First-principles data

Hg2SO4 [P2/c]; r²SCAN+rVV10; hole effective mass m_h* at 4° from [100] 0.32 m₀; effective mass of holes at 4° to the ab-plane normal 0.72 m₀; m_h* (∥ b) 1.1 m₀
MoSeS [P-3m1]; r²SCAN+rVV10; effective mass of holes in the a–b plane 0.76 m₀; hole mass parallel to the c-axis 3.0 m₀
alpha-BaZn2As2; r²SCAN; a-axis hole mass m_h,a 0.24 m₀; hole mass parallel to the c-axis 0.77 m₀; m_h* (∥ b) 0.86 m₀
Bi2Sn2Te2S3 [#164]; r²SCAN+rVV10; effective mass of holes in the a–b plane 0.22 m₀; hole mass parallel to the c-axis 0.17 m₀
SrPtP2O7 [Imma]; r²SCAN; a-axis hole mass m_h,a 0.17 m₀
SrZrTeO6 [P-31c]; r²SCAN; effective mass of holes in the a–b plane 4.0 m₀; hole mass parallel to the c-axis 6.6 m₀
K3Ge2Nb3O13 [#189]; r²SCAN; effective mass of holes in the a–b plane 20 m₀; hole mass parallel to the c-axis 4.2 m₀
BaGaTaO5 [#15]; r²SCAN; m*_h (6° off [101]) 2.6 m₀; m*_h (10° off [10−1]) 3.2 m₀; m_h* (∥ b) 7.4 m₀
ZnAl2Se4 [#6]; r²SCAN+rVV10; m_h* (∥ b) 0.35 m₀; hole effective mass m_h* at 4° from [100] 4.2 m₀; effective mass of holes at 4° to the ab-plane normal 8.2 m₀
C36H34CoN2O6 [#2]; r²SCAN+rVV10; effective mass of holes in the [110] direction 6.8 m₀
Rb2MgH3F [#71]; r²SCAN; a-axis hole mass m_h,a 0.81 m₀; m_h* (∥ b) 2.7 m₀; hole mass parallel to the c-axis 25 m₀
CuGaAl4Se8 [#111]; r²SCAN; effective mass of holes in the a–b plane 0.98 m₀
K2PbNpSe4 [#10]; r²SCAN+rVV10; effective hole mass along a direction tilted 8° from the normal to the b–c plane 0.44 m₀; m_h* (∥ b) 1.3 m₀; m_h at 8° to [001] 2.8 m₀
K3Ac2BiSe6 [#12]; r²SCAN+rVV10; hole effective mass m_h* at 4° from [100] 2.2 m₀; m_h* (∥ b) 2.5 m₀; effective mass of holes at 4° to the ab-plane normal 19 m₀
Sr3MgPtO6 [#167]; r²SCAN; effective mass of holes in the a–b plane 4.3 m₀; hole mass parallel to the c-axis 1.4 m₀
C10H20MoN2O2 [#2]; r²SCAN+rVV10; effective hole mass along a direction 4 degrees from the crystallographic b axis 33 m₀